DFT results

compound  space group  case  method  remark  result
Ca2AgCu3P4  P-4m2  Sb substituting for P (site 3 of 3), 25% Sb  PBEsol  doubtful  real part of the complex refractive index at 589 nm 3.158
Ca4GeTe5  I4  -  r2SCAN  doubtful: two programs disagree under PBEsol  real part of the complex refractive index at 589 nm 3.401
ordered Mg$_{0.75}$Cd$_{1.25}$Si  P$\bar{4}$3m, no. 215  -  r2SCAN  doubtful  real part of the complex refractive index at 589 nm 5.370; real part of the complex refractive index at 193 nm 0.512
IrSn$_{2}$Pb$_{2}$  Pnc2, no. 30  -  rev-vdW-DF2  doubtful  real part of the complex refractive index at 589 nm 3.161; imaginary part of the refractive index at 589 nm 4.215
InAgGa$_{2}$S$_{4}$  I4/m, no. 87  -  PBEsol  doubtful  real part of the complex refractive index at 589 nm 3.342; imaginary part of the refractive index at 589 nm 0.673; imaginary part of the refractive index at 193 nm 1.845
Au2CuAgS8  P2  -  r2SCAN  doubtful: two programs disagree under PBEsol  real part of the complex refractive index at 589 nm 2.093
Heusler TiFe2Sn  Fm-3m  -  r2SCAN  doubtful: two programs disagree under PBEsol  real part of the complex refractive index at 589 nm 5.271; imaginary part of the refractive index at 589 nm 3.744; imaginary part of the refractive index at 193 nm 1.775
Cd2Si  Fm-3m  -  r2SCAN  doubtful  real part of the complex refractive index at 589 nm 3.928; real part of the complex refractive index at 193 nm 0.564